| Crystal | Space group | Case | Functional | Remark | Result |
|---|---|---|---|---|---|
| pristine Ru(0001) | - | C atom (in C12H10Mo; bonded to H and 2 C, and to 2 Ru of the surface) of reacted Mo(C6H6)2 (split into C12H10Mo (on Ru) and 2 × H (on Ru)), coverage 0.99 per nm² | r2SCAN ΔSCF on r2SCAN+rVV10 geometries | its lab check passed, but had no case like this; other products may be lower | C 1s core-level binding energy (CLBE, Fermi-level reference, aligned to one measured peak) 284.73 eV |
| [Zr(OH)5(H2O)]⁻ in aqueous solution | - | distorted octahedral, singlet | ωB97M-V/SMD//B3LYP-D4 with no outer waters | - | lowest Wiberg index between zirconium and a hydroxo ligand 0.64; largest Zr–hydroxide Wiberg bond order 0.76; Wiberg bond order between Zr and coordinated water 0.23 |
| ZnInGaO4 | R3m | B on Ga's site, ordered model, neutral, 1e20 defects/cm³, averaged over directions | HSE06 (partly with r2SCAN force constants) + T-matrix and Boltzmann transport | the same calculation in r2SCAN missed its lab check; the real, disordered material conducts heat much less well | lattice thermal conductivity κL at 300 K for a boundary mean free path of 20 nm 4.90 W/mK; lattice thermal conductivity κL at 300 K for a boundary mean free path of 100 nm 8.45 W/mK; lattice thermal conductivity κL at 300 K for a boundary mean free path of 1000 nm 14.5 W/mK |
| amorphous In-Zn oxide (In:Zn = 1:1) | - | O atom (bonded to 2 In and 1 Zn at 1.95 to 2.11 Å), defect-free, quenched sample 1 | HSE06 on r2SCAN geometries | such values missed their lab check; a learned potential made the glass | electric quadrupole coupling constant C_Q of the O-17 nucleus 3.71 MHz |